r2SCAN+rVV10, from the optical spectrum run on ZrTiRh (I4mm) finished: Drude plasma energy ħω_p = 3.70 eV
r2SCAN, from the optical spectrum run on Pd3Pt5P (Cmcm) finished: Drude plasma energy ħω_p = 3.27 eV
r2SCAN, from the optical spectrum run on RhTe2 (Fm-3m) finished: Drude plasma energy ħω_p = 5.05 eV
r2SCAN, from the optical spectrum run on Ba3SrIr2 (P-3m1) finished: Drude plasma energy ħω_p = 1.74 eV
r2SCAN, from the optical spectrum run on L21 Cu2HfAl finished: Drude plasma energy ħω_p = 5.82 eV
r2SCAN, from the optical spectrum run on Zr2PtGa2 (P4/mbm) finished: Drude plasma energy ħω_p = 2.33 eV
r2SCAN, from the optical spectrum run on BaTi2P2O (P4/mmm) finished: Drude plasma energy ħω_p = 1.70 eV
r2SCAN, from the optical spectrum run on Mg2Pt (Pnma) finished: Drude plasma energy ħω_p = 6.37 eV